Simulation summary

[r²SCAN] TaTiAl10 in R-3, -1.5% biaxial strain in the (11-20) plane: cell parameter along the c axis = 26.20 Å, density = 4.423 g/cc, mean distance to the closest neighbouring atom = 2.710 Å, shortest Ta–X distance (X in the first shell) = 2.731 Å, maximum first-shell bond length around tantalum = 2.895 Å, out-of-plane strain normal to (11-20) = 1.016 %
[GGA-PBEsol] TiFe2Al in P4/mmm, -1.5% biaxial strain in the (100) plane: cell parameter along the c axis = 5.633 Å, density = 6.587 g/cc, mean distance to the closest neighbouring atom = 2.480 Å, shortest Fe–X distance (X in the first shell) = 2.478 Å, maximum first-shell bond length around iron = 2.486 Å, out-of-plane strain normal to (100) = 1.236 %
[r²SCAN] NbMo2O6 in P42/mnm, -3% biaxial strain in the (100) plane: cell parameter along the c axis = 8.283 Å, density = 6.336 g/cc, mean distance to the closest neighbouring atom = 1.976 Å, shortest O–X distance (X in the first shell) = 1.941 Å, maximum first-shell bond length around oxygen = 2.088 Å, out-of-plane strain normal to (100) = 3.374 %
[HSE] rhombohedral AlBiO3, -1% biaxial strain in the (10-10) plane: cell parameter along the c axis = 13.22 Å, density = 8.615 g/cc, mean distance to the closest neighbouring atom = 1.943 Å, shortest Bi–X distance (X in the first shell) = 2.256 Å, maximum first-shell bond length around bismuth = 2.568 Å, out-of-plane strain normal to (10-10) = 0.678 %; vs lab value: unstrained AlBiO3 (perovskite, R3c): density = 8.201 g/cm³ (from unit-cell volume); unstrained AlBiO3 (trigonal, R3c): a = 5.375, c = 13.393 Å
[HSE] In3Ga4P4As3 in R3m, -1.5% biaxial strain in the (0001) plane (remark: doubtful: the cell may not be fully relaxed): cell parameter along the c axis = 70.20 Å, shortest Ga–X distance (X in the first shell) = 2.360 Å, maximum first-shell bond length around gallium = 2.457 Å, out-of-plane strain normal to (0001) = 0.466 %
[r²SCAN] AlCOY in R-3m, no. 166, -0.8% uniaxial strain along [11-20]: cell parameter along the c axis = 31.03 Å, density = 4.495 g/cc, mean distance to the closest neighbouring atom = 2.034 Å, shortest O–X distance (X in the first shell) = 1.817 Å, maximum first-shell bond length around oxygen = 1.817 Å, mean strain normal to the load axis = 0.177 %
[r²SCAN] ZrSnSe2S2 in P-4, +0.8% biaxial strain in the (110) plane: cell parameter along the c axis = 10.73 Å, density = 3.783 g/cc, mean distance to the closest neighbouring atom = 2.467 Å, shortest S–X distance (X in the first shell) = 2.407 Å, maximum first-shell bond length around sulfur = 2.425 Å, out-of-plane strain normal to (110) = -0.748 %
[GGA-PBEsol] USbBi in P4/nmm, +3.6% biaxial strain in the (100) plane: cell parameter along the c axis = 8.956 Å, density = 11.21 g/cc, mean distance to the closest neighbouring atom = 3.109 Å, shortest Bi–X distance (X in the first shell) = 3.072 Å, maximum first-shell bond length around bismuth = 3.924 Å, out-of-plane strain normal to (100) = -3.741 %
[r²SCAN] zirconium nickel silicide (Zr2Ni12Si7) in P-3, no. 147, -1.2% biaxial strain in the (11-20) plane: cell parameter along the c axis = 3.502 Å, density = 7.096 g/cc, mean distance to the closest neighbouring atom = 2.307 Å, shortest Ni–X distance (X in the first shell) = 2.239 Å, maximum first-shell bond length around nickel = 2.744 Å, out-of-plane strain normal to (11-20) = 1.190 %
[r2SCAN+D3(BJ)] S2SeSn3Te3 in R3, no. 146 (remark: doubtful: two programs disagree under rev-vdW-DF2): cell parameter along the c axis = 19.08 Å
[GGA-PBEsol] NaFe2Sb2 in I4/mmm, +0.8% uniaxial strain along [100]: cell parameter along the c axis = 17.03 Å, density = 6.122 g/cc, mean distance to the closest neighbouring atom = 2.697 Å, shortest Fe–X distance (X in the first shell) = 2.455 Å, maximum first-shell bond length around iron = 2.603 Å, mean strain normal to the load axis = -0.358 %
[GGA-PBEsol] LiNa2SbTe4 in I-4, no. 82 (remark: doubtful): cell parameter along the c axis = 8.276 Å